r²SCAN predicts that a Ru dopant on a Si site (RuSi) in IrSi (Pnma) has a net Bader charge of ruthenium of 0.17 e, a local magnetic moment on Ru of 0 Bohr magnetons, a trace of the relaxation volume tensor of 3.5 Å3, a closest Ru-Ir contact of 2.51 Å and a closest Ru-Si contact of 2.59 Å.
r²SCAN predicts that an extra Ru atom in amorphous ZrSiO4 (charge +1, mean over cells) (remark: a learned potential made the glass) has a Bader charge of Ru at the transition state of migration of 0.77 e, a net spin moment at the transition state of migration of 1 Bohr magnetons, a shortest interatomic distance to Ru at the migration transition state of 1.96 Å and a network deformation energy of the glass in the activated state of the diffusion hop of 2.00 eV.